Computed values

## (100) silicon with a 2×1 dimer reconstruction and every dimer atom singly Cl-terminated, etch step (*Si)2(*SiCl)CCl → the surface without it + CCl2(g) (CCl2 leaving, with its neighbour's Cl; C in place of the reacting Si atom), simulation box with 1.18 nm² in-plane area
r2SCAN+rVV10 results
remark: the saddle covers only part of the step
outward dipole moment of the cell at the TS relative to the unreacted surface: 0.21 e Å
Hirshfeld charge of the reacting C in the TS: -0.09 e
Hirshfeld charge of the reacting Cl in the TS: 0.08 e